Calculated properties

| compound | symmetry | method | calculated min. direct gap [eV] | calculated SOC-corrected band gap [eV] |
|---|---|---|---|---|
| CuAl4As3TeSe | Imm2 | HSE06 | 1.43 | 1.35 |